{"compound": "orthorhombic BaSrRu2O6", "space_group": "Amm2, orthorhombic", "system": "neutral Ru self-interstitial, 30-atom cell, from the pure elements", "method": "MACE-MPA-0 (machine-learned potential)", "ΔEf [eV]": 2.6}
{"compound": "TaWMo2P4", "space_group": "Amm2", "system": "neutral Mo vacancy (site 2 of 2), 24-atom cell, from the pure elements", "method": "r2SCAN", "ΔEf [eV]": 2.3}